Computed values

HSE06 run on Si dangling bond (three C back-bonds) near the nitrided SiO2/4H-SiC(0001) and (000-1) interfaces, 0.7 Å into the 4H-SiC from interface 1, the Si face, (0001), of 4H-SiC against nitrided SiO2, total charge 0, reaction: Si-H + NH3 → Si-NH2 + H2 (remark: one path at one site in one model; an end point may not be fully relaxed; not checked against measurements) finished: transition-state energy ETS referenced to the isolated neutral passivated dangling bond and NH3(g) = 1.70 eV, energy of the final configuration relative to an isolated uncharged passivated centre and one NH3 molecule in vacuum = 1.49 eV